Computed values

Calculations on a bilayer of GaSe-type GaInS2 (S-Ga-In-S from the bottom) on GaSe midway between AbbA BccB and AbbA CaaC stacking (site order bottom to top, uppercase = anion, coherently strained layers) with optB86b-vdW (remark: not checked against measurements) yield an electrostatic potential jump from the vacuum below to the vacuum above of -349.2 mV.

Calculations on an antiparallel bilayer of GaSe-type AlSe on HfSe2 in AbC CbbC stacking (site order bottom to top, uppercase = anion, coherently strained layers) with HSE06-D3(BJ) on r2SCAN+rVV10 geometries (remark: not checked against measurements) yield an electrostatic potential jump from the vacuum below to the vacuum above of 83.7 mV.

Calculations on a bilayer of GaSe-type Ga2SSe (S-Ga-Ga-Se from the bottom) on ZrS2 midway between AbC AccA and AbC BaaB stacking (sites lettered from the bottom, anions in capitals, strained to a common lattice) with HSE06-D3(BJ) on r2SCAN+rVV10 geometries (remark: not checked against measurements) yield an electrostatic potential jump from the vacuum below to the vacuum above of 223.6 mV.